Computed values

DyAl (Pm-3m), (110) surface, 5.0 Å film by LDA → electron work function 3.08 eV
Au1 H3 Ti3 (Pm-3n), W_Ti, 1 out of 12 by r2SCAN+D3(BJ)-ATM → substitution energy E_sub 1.74 eV
Al1 Pt1 Rh2 (I-4m2), Ge_Al, 1 out of 8 by BEEF-vdW → density of states N(E) averaged over approximately E_F ± 0.4 eV 1.020 states/eV per atom
SrCa3Zr4O12 (Pm) by PET-MAD-S 1.6 (machine-learned potential) → average volume per atom 13.1 Å^3/atom
Al1 As1 Ga2 P2 (C2) by PBEsol → density of states N(E) averaged over approximately E_F ± 0.4 eV 0.327 states/eV per atom
Mg1 Se5 Sn4 (C2/m) by HSE06 → mean interatomic distance between tin and its 6 nearest neighbouring atoms 3.013 angstrom
Ga2 In3 Se2 Te3(100) (I4/mmm), t_film = 6.2 Å by r2SCAN → surface formation energy 0.33 J/m²
Al1 Ga2 P3 (Pm), neutral V_Ga (site 4 of 4), 24-atom supercell by r2SCAN+D3(BJ)-ATM (remark: doubtful: the moment doesn't fit the electron count, so bands are partly filled on this k-mesh) → total magnetic moment per cell 1.406 μB, maximum local spin moment 0.227 μB
N3 Y2 Zr2(001) (C2/m), t_film = 5.5 Å by r2SCAN+D3(BJ)-ATM+SOC → electron work function 3.51 eV
Al3 Co1 Cu1 Ni1 (P4mm) by SOGGA → density of states N(E) averaged over approximately E_F ± 0.2 eV 0.327 states/eV per atom, spin polarization ratio near the Fermi energy 17.27 %, maximum local spin moment 0.390 μB
Rh4Ni3Ge (I4/mmm), (100) surface, 5.7 Å film by HSE03 → density of states N(E) averaged over approximately E_F ± 0.2 eV 0.452 states/eV per atom, spin polarization ratio near the Fermi energy -34.56 %, maximum local spin moment 1.334 μB
Co2 Ge1 Ru1 Si2(110) (P4mm), t_film = 4.1 Å by PET-OMat-S (machine-learned potential) → surface formation energy 1.18 J/m²
Ba1 P1 Pd1(11-20) (P-6m2), t_film = 10.4 Å by optPBE-vdW → density of states N(E) averaged over approximately E_F ± 0.2 eV 0.811 states/eV per atom
ordered HfSe₁.₇₅Te₀.₂₅ (P3m1) by LDA → density of states N(E) averaged over approximately E_F ± 0.4 eV 0.191 states/eV per atom
Ca1 P1 (P-62m) by r2SCAN → lattice parameter a 7.635 angstrom, lattice constant c 5.727 angstrom
TiTa (P4/nmm), (001) surface, 19.3 Å film by PBEsol → surface formation energy 1.66 J/m²
Nb4 Si3 Ta1(101) (I4/mcm), t_film = 9.0 Å by HSE06 → density of states N(E) averaged over approximately E_F ± 0.2 eV 0.396 states/eV per atom
M-type GdTaO₄, Cd_Gd, 1 out of 4 by PBEsol → lattice parameter a 7.004 angstrom, unit cell dimension b 10.99 angstrom, lattice constant c 5.050 angstrom, average distance from the dopant site to its 8 nearest neighbors 2.411 angstrom, relative change in volume per atom -0.373 %
Hf1 Nb1 Sn1(001) (I4/mmm), t_film = 22.7 Å by LDA → density of states N(E) averaged over approximately E_F ± 0.2 eV 0.520 states/eV per atom
Ti3HfCN3 (Pm-3m), neutral N-on-C antisite, 32-atom cell by r2SCAN → density of states N(E) averaged over approximately E_F ± 0.4 eV 0.383 states/eV per atom
Ba1 Cd2 (Imma) by vdW-DF-cx → density of states N(E) averaged over approximately E_F ± 0.4 eV 0.765 states/eV per atom
Ag1 Al1 Cu1 Mn1 (F-43m) by SOGGA → net magnetization 0.91 Bohr magnetons per atom
Nb4W2Co8CuAg (Fmmm) by r2SCAN → mean interatomic distance between copper and its 12 nearest neighbouring atoms 2.695 angstrom
Al2NP (Pmc21), (110) surface, 9.0 Å film by r2SCAN+D3(BJ)-ATM → VBM depth below vacuum 5.51 eV
alpha-Cr, neutral Crᵢ, 32-atom supercell, referenced to the pure elements by PBEsol → energy of formation 6.51 eV
Sb1 Ta1 Ti2 (P4₂/mmc), neutral Ti_Sb, 32-atom supercell, referenced to the pure elements by r2SCAN → energy of formation 1.01 eV
U2 W1(100) (I4/mmm), t_film = 8.5 Å by r2SCAN+SOC → theoretical energy band gap 0.00 eV
Pt3 V2 (I4/mmm) by PBEsol → density of states N(E) averaged over approximately E_F ± 0.4 eV 0.803 states/eV per atom
Al3 Cu1 Mo1 Nb1 (P6₃mc) by revTPSS → theoretical energy band gap 0.00 eV
As1 Cu1 O2 (C2) by B1WC → theoretical energy band gap 3.22 eV
La6As3TeSe2 (P-1), neutral La vacancy (next to 3 As, 1 Se and 2 Te), 36-atom cell, from the pure elements by BEEF-vdW (remark: doubtful: it includes the strain energy of another functional's geometry) → energy of formation 2.91 eV
Co1 Sn2(101) (I4/mcm), t_film = 8.2 Å by vdW-DF-C09 (remark: doubtful: it includes the strain energy of another functional's geometry) → surface formation energy 1.12 J/m²